DFT results

According to HISS, a Mn_Ir center in CaNb2Ir2 (I4/mmm) (sublattice concentration 1/10) has a mean density of states in a window of roughly ±0.4 eV centred on E_F of 0.357 states/eV per atom.

According to PBEsol, Nb substituting for Hf in YHfIr2 (P4/mmm) (1 in 8) has a mean density of states in a window of roughly ±0.4 eV centred on E_F of 0.694 states/eV per atom.

According to MS-B86bl, Si2GeSn (R-3m) has a mean density of states in a window of roughly ±0.4 eV centred on E_F of 0.036 states/eV per atom.

According to PBEsol, Bi substituting for Sn in AuSnAs (P3m1) (1 in 9) has a mean density of states in a window of roughly ±0.4 eV centred on E_F of 0.518 states/eV per atom.

According to r²SCAN+D3(BJ), Ga substituting for Ta (site 3 of 3) in TaSe2 (P-6m2) (1 in 12) has a mean density of states in a window of roughly ±0.4 eV centred on E_F of 0.561 states/eV per atom.

At the r2SCAN level, a neutral Zn_Cu center (site 2 of 3) in Cu5Zn6 (Immm) (supercell size: 33 atoms) shows a mean density of states in a window of roughly ±0.4 eV centred on E_F of 0.267 states/eV per atom.

At the PBEsol level, a neutral As_Te center (site 2 of 2) in Sc6GeAs2Te3 (P-1) (supercell size: 36 atoms) shows a mean density of states in a window of roughly ±0.4 eV centred on E_F of 0.350 states/eV per atom.

According to r²SCAN+D3(BJ)-ATM+SOC, a Sn_Si center in Ta5B2Si (Fmmm) (sublattice concentration 1/4) has a mean density of states in a window of roughly ±0.4 eV centred on E_F of 0.314 states/eV per atom.

According to HSE06, BaAu2Sn (R-3m) has a mean density of states in a window of roughly ±0.4 eV centred on E_F of 0.344 states/eV per atom.

According to r²SCAN+rVV10, a neutral Pd_Al center in FePd6Al (P4/mmm) (supercell size: 32 atoms) has a mean density of states in a window of roughly ±0.4 eV centred on E_F of 0.755 states/eV per atom, a degree of spin polarisation around E_F of -22.51 %, a total spin magnetic moment of the cell of 18.32 μB and a largest local spin magnetic moment μ_spin of 3.569 μB.

According to LAK, Pd2MgAl (P4/mmm) has a mean density of states in a window of roughly ±0.4 eV centred on E_F of 0.364 states/eV per atom.

At the HSE06 level, an Au_Ni center (11-fold site) in Ni6HfGe4 (P-6m2) (sublattice concentration 1/18) shows a mean density of states in a window of roughly ±0.4 eV centred on E_F of 0.343 states/eV per atom.

According to r²SCAN+D3(BJ), HfZr2S3Te3 (P1) has a mean density of states in a window of roughly ±0.4 eV centred on E_F of 0.174 states/eV per atom.

According to HSE06, VNi2Zn (Cmmm) has a mean density of states in a window of roughly ±0.4 eV centred on E_F of 0.435 states/eV per atom, a Voigt–Reuss–Hill shear modulus of 89.47 GPa, a Hill Young's modulus E_H of 231.6 GPa, a Poisson's ratio from the Hill-averaged bulk and shear moduli of 0.295, a longitudinal wave velocity of the polycrystalline aggregate of 6.065 km/s and a transverse elastic wave velocity in the polycrystal of 3.273 km/s.

According to optB86b-vdW, a neutral Ta_i center in Hf2Ta2SSe7 (P3m1) (supercell size: 36 atoms) has a mean density of states in a window of roughly ±0.4 eV centred on E_F of 0.484 states/eV per atom.

According to r2SCAN, a neutral Sc_Ag center in Mg2Sc2Au2AgZn (P-4m2) (supercell size: 32 atoms) has a mean density of states in a window of roughly ±0.4 eV centred on E_F of 0.531 states/eV per atom.